HfI4 over W(110) half covered by a (2×1) O adlayer in threefold hollows, molecular adsorption, coverage 0.88 nm⁻²
functional: r²SCAN+rVV10
minimum I-W distance between adsorbate I and surface W: 2.91 angstrom
minimum Hf-O distance between adsorbate Hf and surface O: 2.03 angstrom
largest change in d(Hf–I) from the free to the adsorbed molecule: 0.373 angstrom